First-principles data

compound; symmetry; case; functional; result
NiIrCu6; P4/mmm, #123; +2% biaxial strain in the (001) plane; LAK; mean density of states in a window of roughly ±0.2 eV centred on E_F 0.607 states/eV per atom
hcp Ru; P63/mmc; -1.5% uniaxial strain along [11-20]; r2SCAN meta-GGA; "mean density of states in a window of roughly ±0.2 eV centred on E_F 0.783 states/eV per atom; mean Fermi speed 6.731 10⁵ m/s; E_strain 5.574 meV/atom; applied uniaxial stress (σ > 0 for tension) -8.469 GPa"